First-principles data

Q: What does r2SCAN+rVV10 give for SnGe3S2Se2 (No. 6)?
A: The directional harmonic mean hole mass ⟨1/m_h*⟩⁻¹ is 0.545 m_0.

Task: estimate the DFT-PBEsol result for the (110) surface of MgPb (P4/mmm) (10.4 Å film).
Answer: theoretical band gap 0.00 eV

Task: estimate the DFT-PBE result for ZrGe (zirconium monogermanide) (No. 225) (remark: doubtful: it includes the strain energy of another functional's geometry).
Answer: E_form -0.74 eV atom⁻¹

Q: What does DFT-PBE give for Zr3SiC4 (No. 186)?
A: The E_form is -0.31 eV atom⁻¹.

Q: What does PBEsol+D3(BJ) give for Na3Li5O4 (No. 215) (remark: doubtful: the cell and its end members may not have kept one structure)?
A: The energy of mixing ΔE_mix (reference states: Li2O and Na2O, both in space group Fm-3m) is 119.6 meV per atom.

Task: estimate the DFT-PBE result for the (11-20) face of RuIr (No. 187) (6.8 Å thick layer) (remark: doubtful: it includes the strain energy of another functional's geometry).
Answer: surface energy 3.35 J m-2

Task: estimate the PET-MAD-S 1.6 (machine-learned potential) result for the (001) face of tetragonal magnesium fluoride (13.7 Å thick layer).
Answer: surface energy 1.18 J m-2

Q: What does DFT-PBEsol give for the (100) face of TiAsTe (No. 71) (7.1 Å thick layer)?
A: The workfunction is 4.62 eV.